r²SCAN predicts that GdIrSi [Pnma] has a V$_{zz}$ at the Ir nucleus of -12.7 ×10²¹ V/m² and a η$_{Q}$(Ir) of 0.96.
r²SCAN gives K2Rh2NpS6 [C2/m] a V$_{zz}$ at the K nucleus of -3.21 ×10²¹ V/m², a η$_{Q}$(K) of 0.18, a V$_{zz}$ at the Rh nucleus of -1.30 ×10²¹ V/m² and a η$_{Q}$(Rh) of 0.22.
r²SCAN predicts that filled skutterudite LaOs$_{4}$P$_{12}$ [Im$\bar{3}$] has a V$_{zz}$ at the Os nucleus of 17.6 ×10²¹ V/m², a η$_{Q}$(Os) of 0.00, an Os quadrupolar coupling magnitude of 366 MHz and a max. NQR freq. (Os) of 183 MHz.
r²SCAN gives La$_{2}$PtSn$_{3}$ [Cm] a V$_{zz}$ at the Pt nucleus of -8.29 ×10²¹ V/m² and a η$_{Q}$(Pt) of 0.35.
r²SCAN gives MgPd$_{14}$Au [Amm2] a V$_{zz}$ at the Au nucleus of 12.5 ×10²¹ V/m² and a η$_{Q}$(Au) of 0.24.
r²SCAN gives Hf$_{3}$Ir$_{2}$Si$_{3}$ [Cmcm] a V$_{zz}$ at the Ir nucleus of -6.56 ×10²¹ V/m², a η$_{Q}$(Ir) of 0.95, an Ir quadrupolar coupling magnitude of 129 MHz and a max. NQR freq. (Ir) of 73.8 MHz.
r²SCAN gives Sr$_{2}$IrCuGa$_{4}$ [Amm2] a V$_{zz}$ at the Ir nucleus of 16.6 ×10²¹ V/m², a η$_{Q}$(Ir) of 0.02, an Ir quadrupolar coupling magnitude of 328 MHz, a max. NQR freq. (Ir) of 164 MHz and a η$_{Q}$(Cu) of 0.19.
r²SCAN gives CrNi$_{3}$Ir [P2$_{1}$/m] a V$_{zz}$ at the Ir nucleus of 2.36 ×10²¹ V/m² and a η$_{Q}$(Ir) of 0.27.
r2SCAN+rVV10 predicts that Au$_{2}$Bi$_{2}$Sb [R$\bar{3}$m] has a V$_{zz}$ at the Au nucleus of 4.26 ×10²¹ V/m², a η$_{Q}$(Au) of 0.00, an Au quadrupolar coupling magnitude of 56.4 MHz and a max. NQR freq. (Au) of 28.2 MHz.
r²SCAN predicts that Mg$_{2}$Ir$_{2}$In [P4/mbm] has a V$_{zz}$ at the Ir nucleus of 9.58 ×10²¹ V/m² and a η$_{Q}$(Ir) of 0.02.
r²SCAN gives NpRh2Si2 [I4/mmm] a V$_{zz}$ at the Rh nucleus of -2.04 ×10²¹ V/m², a η$_{Q}$(Rh) of 0.04, a V$_{zz}$ at the Si nucleus of 1.36 ×10²¹ V/m² and a η$_{Q}$(Si) of 0.02.
r²SCAN predicts that Sc3Pt4Sn4 [Immm] has a V$_{zz}$ at the Pt nucleus of -10.4 ×10²¹ V/m² and a η$_{Q}$(Pt) of 0.15.
r2SCAN+rVV10 gives Tl3IrF7 [Cm] a V$_{zz}$ at the Ir nucleus of -44.2 ×10²¹ V/m², a η$_{Q}$(Ir) of 0.03, an Ir quadrupolar coupling magnitude of 872 MHz and a max. NQR freq. (Ir) of 436 MHz.
r²SCAN gives MgCuAu2 [P4/mmm, No. 123] a V$_{zz}$ at the Au nucleus of -10.3 ×10²¹ V/m², a η$_{Q}$(Au) of 0.46, an Au quadrupolar coupling magnitude of 136 MHz and a max. NQR freq. (Au) of 70.2 MHz.
r²SCAN predicts that Ba6IrAu3 [P21/c] has a V$_{zz}$ at the Ir nucleus of -3.44 ×10²¹ V/m², a η$_{Q}$(Ir) of 0.39, an Ir quadrupolar coupling magnitude of 67.9 MHz and a max. NQR freq. (Ir) of 34.8 MHz.
r²SCAN predicts that Cs$_{2}$AgHgF$_{6}$ [I4/mmm] has a V$_{zz}$ at the Hg nucleus of -28.4 ×10²¹ V/m², a η$_{Q}$(Hg) of 0.01, a Hg quadrupolar coupling magnitude of 266 MHz and a max. NQR freq. (Hg) of 133 MHz.
r²SCAN predicts that La$_{13}$Zn$_{2}$ [P$\bar{1}$] has a V$_{zz}$ at the Zn nucleus of -0.67 ×10²¹ V/m², a η$_{Q}$(Zn) of 0.94, a Zn quadrupolar coupling magnitude of 1.97 MHz and a max. NQR freq. (Zn) of 0.526 MHz.
r2SCAN+U+rVV10 predicts that KCuHgCl5 [C2/c] has a V$_{zz}$ at the Hg nucleus of -18.4 ×10²¹ V/m², a η$_{Q}$(Hg) of 0.39, a Hg quadrupolar coupling magnitude of 172 MHz and a max. NQR freq. (Hg) of 88.1 MHz.
r2SCAN+rVV10 gives BaCoGa [P4/nmm] a V$_{zz}$ at the Ba nucleus of -4.28 ×10²¹ V/m², a η$_{Q}$(Ba) of 0.02, a Ba quadrupolar coupling magnitude of 24.4 MHz, a max. NQR freq. (Ba) of 12.2 MHz, a V$_{zz}$ at the Co nucleus of 3.91 ×10²¹ V/m² and a η$_{Q}$(Co) of 0.00.
r2SCAN+rVV10 predicts that RbAuNpSe3 [Cmcm] has a V$_{zz}$ at the Au nucleus of -10.0 ×10²¹ V/m² and a η$_{Q}$(Au) of 0.08.
r²SCAN predicts that Ca2Mg3Pt2 [C2/m] has a V$_{zz}$ at the Pt nucleus of -11.6 ×10²¹ V/m² and a η$_{Q}$(Pt) of 0.92.
r2SCAN+rVV10 predicts that NaAuBr$_{4}$ [P2$_{1}$/c] has a V$_{zz}$ at the Au nucleus of -0.75 ×10²¹ V/m² and a η$_{Q}$(Au) of 0.85.
r²SCAN gives Cu$_{2}$Au$_{2}$Zn [C2/m] a V$_{zz}$ at the Au nucleus of -6.63 ×10²¹ V/m² and a η$_{Q}$(Au) of 0.78.
r²SCAN gives Ba$_{4}$Sr$_{3}$Ag [P4/mmm] a V$_{zz}$ at the Ag nucleus of 1.62 ×10²¹ V/m².
r²SCAN gives Sr$_{2}$RhIr$_{2}$ [Immm] a V$_{zz}$ at the Ir nucleus of -15.2 ×10²¹ V/m², a η$_{Q}$(Ir) of 0.13, an Ir quadrupolar coupling magnitude of 299 MHz and a max. NQR freq. (Ir) of 150 MHz.
r2SCAN+U predicts that Cs$_{2}$Cu$_{3}$IrF$_{12}$ [R$\bar{3}$m] has a V$_{zz}$ at the Ir nucleus of -47.1 ×10²¹ V/m², a η$_{Q}$(Ir) of 0.04, an Ir quadrupolar coupling magnitude of 929 MHz and a max. NQR freq. (Ir) of 465 MHz.
r²SCAN gives ordered Mg$_{0.25}$Zn$_{0.75}$Au [P4/mmm] a V$_{zz}$ at the Au nucleus of 3.33 ×10²¹ V/m² and a η$_{Q}$(Au) of 0.64.
r²SCAN gives Ba$_{5}$Pt$_{2}$In [I4/mcm] a V$_{zz}$ at the Pt nucleus of -16.3 ×10²¹ V/m², a η$_{Q}$(Pt) of 0.26, a V$_{zz}$ at the In nucleus of -4.20 ×10²¹ V/m², a η$_{Q}$(In) of 0.00, an In quadrupolar coupling magnitude of 78.5 MHz and a max. NQR freq. (In) of 13.1 MHz.
r2SCAN+rVV10 gives SnIrSe4 [C2/m] a V$_{zz}$ at the Ir nucleus of -10.3 ×10²¹ V/m², a η$_{Q}$(Ir) of 0.14, an Ir quadrupolar coupling magnitude of 204 MHz and a max. NQR freq. (Ir) of 102 MHz.
r2SCAN+U predicts that CuHg(SeO$_{3}$)$_{2}$ [P2$_{1}$/c] has a V$_{zz}$ at the Hg nucleus of -25.2 ×10²¹ V/m² and a η$_{Q}$(Hg) of 0.42.
r²SCAN predicts that Ba$_{4}$RhSb [C2/c] has a V$_{zz}$ at the Rh nucleus of 6.35 ×10²¹ V/m², a η$_{Q}$(Rh) of 0.04, a V$_{zz}$ at the Sb nucleus of 6.05 ×10²¹ V/m², a η$_{Q}$(Sb) of 0.78, a Sb quadrupolar coupling magnitude of 79.5 MHz and a max. NQR freq. (Sb) of 21.8 MHz.
r²SCAN gives PdCuAu$_{2}$ [P4/mmm] a V$_{zz}$ at the Au nucleus of -8.76 ×10²¹ V/m², a η$_{Q}$(Au) of 0.60, an Au quadrupolar coupling magnitude of 116 MHz and a max. NQR freq. (Au) of 61.3 MHz.